amorphous Ga-Zn oxide (Ga:Zn = 1:5), Zn atom (bonded to 3 O; 3.49 Å from the defect) at an O vacancy holding one H (charge +1; as H on metal; the missing O was bonded to 4 Zn; nearest metals Zn at 1.8 Å, Zn at 1.9 Å, Zn at 2.6 Å, Zn at 2.7 Å and Zn at 3.1 Å) by r2SCAN (remark: such values missed their lab check; a learned potential made the glass) -> C_Q (e²qQ/h) of ⁶⁷Zn 52.6 MHz, asymmetry η$_Q$ of the quadrupole coupling tensor 0.20